Calculated properties

1. ordered CdS0.25Se0.75 [Cm]: DFT-HSE06 calculated E_g (direct) 1.625 eV
2. Rb2Cs2ThO4 [C2/m]: DD-r²SCANH calculated E_g (direct) 4.368 eV
3. AlIn3Ge2S2 [C2], on the lattice of AlIn3Si2S2: DFT-r2SCAN calculated E_g (direct) 0.891 eV
4. HfIn2MgO6 [R3], -1.5% uniaxial strain along [11-20]: DFT (LDA) calculated E_g (direct) 2.638 eV
5. As4HgIn4S [R3m]: DFT-HSE06 calculated E_g (direct) 0.320 eV
6. palmierite-type Ba3Nb2O8: DD-RSH-CAM calculated E_g (direct) 7.778 eV
7. BaSrMgWO6 [F-43m], at 7.5 GPa: DD-r²SCANH calculated E_g (direct) 5.168 eV
8. AgCuGa2Se4 [I-4], at 6 GPa: evGW0@r²SCAN calculated E_g (direct) 1.484 eV
9. Al3NP2 [P63mc], at 5 GPa: HSEsol calculated E_g (direct) 0.900 eV
10. BeO2Zn [I-42d], +1.5% biaxial strain in the (100) plane: optB88-vdW calculated E_g (direct) 2.864 eV
11. Mg3N4SnSr [Cm]: evGW@r²SCAN calculated E_g (direct) 2.566 eV
12. rocksalt magnesium selenide, -2% uniaxial strain along [111]: EV93 calculated E_g (direct) 3.019 eV [expt.: unstrained MgSe (zincblende, F-43m): band gap 4.0 eV]